Crystal & Case & Theory & d_min(C_ads···Cl_surf), nonbonded [Å] & Largest adsorption-induced change in C-H bond length [Å] \\
\hline
CH4 on the (0001) face of β-Si3N4 with surface densities of 6.0 nm⁻² Cl and 6.0 nm⁻² NH & molecularly adsorbed at 0.67 per nm² & r2SCAN+rVV10 & 3.51 & 0.002 \\